BaSrHfTiO6 (F-43m)
functional: PBEsol
computed minimum direct band gap: 2.519 eV

trigonal SrSnMoO₆ (P312), lattice fixed to that of CaSnMoO₆
functional: HSE06@PBE
computed band gap Eg: 3.81 eV

cubic Co₃S₄ (tricobalt tetrasulfide) (Fd3̄m), uniaxial [001] strain of +1.6%
functional: PBE
density: 5.029 g/cm³
⟨dNN⟩: 2.168 Å
shortest bond length from Co to its first coordination sphere: 2.133 Å
maximum distance from Co to its first-shell neighbors: 2.269 Å
average Poisson strain: -0.513 %
measured: unstrained Co3S4 (linneite, cubic, Fd-3m): density 4.86 g/cm³

cubic AlSb (aluminum antimonide) (F4̄3m), +3% biaxial (001) strain at constant perpendicular cell length
functional: PBE
effective mass of electrons: 0.05 m_0
measured: unstrained AlSb (F-43m): electron mass 0.3 m_e (mean value)